{"compound": "ZrO2(-111) (monoclinic, hydroxylated, bridging OH at 4.5 nm⁻²)", "system": "surface Zr atom (bonded to 6 O, and to O of the adsorbate; 1.5 Å below the adsorbate-free surface's top heavy atom) beside the adsorbed product of the step O-Zr(NEtMe)3* + H2O → O-Zr(NEtMe)2(OH)* + HNEtMe (earlier: Zr(NEtMe)4 binds at O-H and loses NEtMe as HNEtMe), adsorbed at an areal density of 0.75/nm²", "method": "r2SCAN+rVV10", "remark": "the product may have lower forms", "d_min(Zr–O) [Å]": 2.06, "distance from Zr to its farthest bonded O neighbor [Å]": 2.29, "Zr–O bond length to the adsorbate [Å]": 2.25}